We ran DFT (PBEsol) on the (112̄0) face of Ba1 Na2 S2 [P3̄m1, #164] (13.6 Å thick film) and found that its surface energy is 0.54 J/m².
When Fe5 Mn1 [P2/m, #10] is calculated with DFT (PBEsol), the shortest distance between two atoms is 2.393 Å.
When the (110) face of bcc In (13.5 Å thick film) is calculated with MS2 (remark: doubtful), the density of states within about 0.2 eV of the Fermi level is 0.522 states/eV per atom.
When Cr4 Hf1 N6 Ta1 [P3m1, #156] is calculated with r2SCAN meta-GGA (remark: not the ground state), the density of states within about 0.4 eV of the Fermi level is 0.369 states/eV per atom, the spin polarisation near the Fermi level is 23.50 % and the largest spin moment on one atom is 2.059 μB.
We ran r2SCAN meta-GGA on F substituting for O (5-fold site) in CaIrO3 [Cmcm] (1 in 18) and found that its density of states within about 0.4 eV of the Fermi level is 0.294 states/eV per atom, its spin polarisation near the Fermi level is -37.95 %, its net spin moment of the cell is 4.936 μB and its largest spin moment on one atom is 0.421 μB.
We ran r2SCAN meta-GGA on Al substituting for Co in Na2CoSnO4 [C2/m] (1 in 4) and found that its theoretical widest gap near the Fermi level is 0.453 eV and its theoretical gap between filled and empty levels is 0.000 eV.
When the (010) face of Mo1 Nb2 W1 [Cmmm, #65] (9.1 Å thick film) is calculated with DFT-LDA, the theoretical band gap is 0.00 eV.
We ran HSE06@PBE on the (101̄0) face of Al1 Ga5 N6 [P31m, #157] (14.4 Å thick film) and found that its theoretical band gap is 3.20 eV.
We ran BLYP on the (101) face of Cu1 O1 [P4₂/mmc, #131] (5.0 Å thick film) and found that its surface energy is 0.53 J/m².
We ran rVV10 on a two-dimensional crystal of Ge1 O4 Sn2 Zn1 [Pm, #6] (1 layer thick) (remark: doubtful) and found that its electron affinity is 2.64 eV.
When a sheet of BiSb3SeTe5 [Cm] (2 layers) is calculated with PBEsol+D3(BJ), the theoretical band gap is 0.38 eV.
When a two-dimensional crystal of O1-CoO₂ (2-layer) is calculated with rev-vdW-DF2, the cleavage energy is 0.38 J/m².
We ran DFT (PBEsol) on C4 Mo1 Zr3 [C2/m, #12] and found that its lattice constant a is 10.72 Å, its lattice constant b is 3.229 Å, its lattice constant c is 5.586 Å, its density is 7.284 g/cm³, its mean distance to the nearest neighbour is 2.247 Å and its β of the conventional cell is 100.0 °.
When a thin film exposing the (100) face of Mo1 Si4 W1 (approximately 8 Å in thickness, {001}-oriented in the parent tetragonal frame, arsenic in place of the outermost silicon) is calculated with DFT (PBE), the mean distance to the nearest neighbour is 2.629 Å, the height between the outermost atoms is 6.849 Å and the distance from a replaced site to the nearest atom of the rest of the film is 2.698 Å.
We ran DFT (PBE) on a thin film exposing the (112̄0) face of Ga1 P1 (thickness of about 8 Å, with substitution of the outermost P by N) and found that its ionization potential is 5.09 eV.
When the (101̄0) face of Au1 F6 Li1 [R3̄, #148] (5.8 Å thick film) is calculated with DFT (PBEsol), the ionization potential is 8.28 eV.